First-principles data

Compound & Space group & Case & Functional & Lowest Γ-point phonon frequency excluding acoustic modes (imaginary reported as negative) [cm⁻¹] \\
\hline
Ti2MnRh2NiGa2 & P-4m2 & - & GGA-PBEsol & 124.5 \\
Co2NiCu & P4mm & - & GGA-PBEsol & 151.9 \\
La2Au3AlSn4 & P-4m2 & - & PET-OMAD-S (machine-learned potential) & -61.59 \\
Mn4NiIr3 & I4/mmm & - & MACE-MPA-0 (machine-learned potential) & 96.99 \\
9R-barium germanate & - & - & rigid-ion Morse (force field) & 86.43 \\
HgZn3S3Se & P3m1 & - & Stillinger-Weber (force field) & 47.33 \\
Ti5N4 & I4/m & - & MACE-MPA-0 (machine-learned potential) & 186.2 \\
SrCu2SiTe4 & I222 & - & SOGGA & -59.58 \\
Na2ZnCdAs2 & P-4m2 & - & PET-OMat-S (machine-learned potential) & 42.94 \\
Cd3HgS2Te2 & Pm & - & Stillinger-Weber (force field) & 44.35 \\
Rh7Li & Fm-3m & - & PET-OMat-S (machine-learned potential) & 99.03 \\
C2H7ClN4O5 & P2_1/c & P = 6 GPa & rVV10 & 71.73 \\